Simulation summary

Formula & Case & Theory & Remark & Result \\
\hline
180° (010) wall between ferroelectric domains of Pca21 orthorhombic HfO$_2$ & with the tetragonal pattern kept and the polar layers in register, strained across the polar axis by +3% along a and 0% along b & HSE06 on r2SCAN+rVV10 geometries & not checked against measurements & wall energy 274.9 mJ/m² \\
the 180° domain wall on (010) in polar orthorhombic (Pca21) Hf0.5Zr0.5O2 & with the tetragonal pattern kept and the polar layers in register, cations ordered in planes that alternate along c, at -1% biaxial strain across the polar axis & GGA-PBEsol & not checked against measurements & wall energy 388.6 mJ/m²; barrier for the whole wall to move one step (with oxygen staying in its cation tetrahedron) 24.4 mJ/m²; change in polarization across the wall (with oxygen staying in its cation tetrahedron) 115.0 μC/cm² \\
180° (100) wall between ferroelectric domains of Pca21 orthorhombic ZrO$_2$ & with the tetragonal pattern reversed and the polar layers in register, at -2% biaxial strain across the polar axis & r2SCAN+rVV10 & not checked against measurements & wall energy 142.2 mJ/m²; barrier for the whole wall to move one step (with oxygen crossing the cation plane) 38.8 mJ/m²; field that removes the barrier for the whole wall to move at 0 K (with oxygen crossing the cation plane) 3.9 MV/cm; change in polarization across the wall (with oxygen crossing the cation plane) 128.9 μC/cm²; expansion across the wall -5 pm \\
180° (010) wall between ferroelectric domains of Pca21 orthorhombic Hf$_{0.125}$Zr$_{0.875}$O$_2$ & with the tetragonal pattern reversed and the polar layers in register, which is locally Pbca, one random arrangement of 168 sites & r2SCAN+rVV10 & not checked against measurements & wall energy -25 mJ/m²; mean barrier for the wall to move one step, held flat (with oxygen staying in its cation tetrahedron) 540 mJ/m² \\
180° (010) wall between ferroelectric domains of Pca21 orthorhombic Hf$_{0.857}$La$_{0.071}$Ta$_{0.071}$O$_2$ & with the tetragonal pattern reversed and the polar layers in register, which is locally Pbca, one random arrangement of 168 sites & r2SCAN on r2SCAN+rVV10 geometries & not checked against measurements & wall energy -40 mJ/m²; mean barrier for the wall to move one step, held flat (with oxygen crossing the cation plane) 292 mJ/m² \\
the 180° domain wall on (21-30) in wurtzite InN & an IDB* with a kink every 2½ cells, whose step moves those kinks, at -2% biaxial strain across the polar axis & LDA on r2SCAN+rVV10 geometries & not checked against measurements; one structure has almost no gap & wall energy 290.2 mJ/m²; barrier for the whole wall to move one step 179.2 mJ/m² \\
wurtzite ZnO, 180° domain wall, (10-10) wall plane & the zigzag inversion boundary IDB*, at +3% biaxial strain across the polar axis & r2SCAN+rVV10 & not checked against measurements & wall energy 144.2 mJ/m²; barrier for the whole wall to move one step 142.7 mJ/m²; field that removes the barrier for the whole wall to move at 0 K 12 MV/cm; change in polarization across the wall 143.5 μC/cm² \\